When CaZrBi2 [R-3m, no. 166] is calculated with r²SCAN+rVV10, the absolute value of the nuclear quadrupole coupling constant of zirconium is 11.6 MHz, the frequency of the uppermost Zr NQR line is 3.48 MHz, the electric field gradient Vzz at Bi is -7.82 ×10²¹ V/m², the asymmetry parameter of the electric field gradient at Bi is 0.00, the absolute value of the nuclear quadrupole coupling constant of bismuth is 79.8 MHz and the frequency of the uppermost Bi NQR line is 13.3 MHz.

We ran r²SCAN on Ti6WFe5 [Immm, no. 71] and found that its number of electrons in occupied 3d states per Ti atom is 2.9, its EF-referenced center of mass of the occupied Ti 3d partial DOS is -1.78 eV, its number of electrons in occupied 5d states per W atom is 5.3, its EF-referenced center of mass of the occupied W 5d partial DOS is -1.78 eV, its number of electrons in occupied 3d states per Fe atom is 6.9 and its EF-referenced center of mass of the occupied Fe 3d partial DOS is -1.98 eV.

When Y2MoAl3 [R-3m, no. 166] is calculated with r²SCAN, the bulk elastic modulus is 96 GPa.

We ran r²SCAN+rVV10 on CuInTeS [I212121] and found that its m*h,b is 0.63 mₑ, its hole effective mass along the a axis is 0.66 mₑ and its hole effective mass along [001] is 0.78 mₑ.